Computed values

When the point defect P_As in orthorhombic SrFe2NAs in No. 63 (1 of 6 replaced) is calculated with r2SCAN+rVV10 (remark: doubtful: it includes the strain energy of another functional's geometry), the substitution energy is -4.16 eV.

We ran r2SCAN meta-GGA on the point defect Zn_Au (5-fold site) in orthorhombic Sr2Au3Ga4Bi in No. 21 (1 of 9 replaced) and found that its substitution energy is 0.76 eV.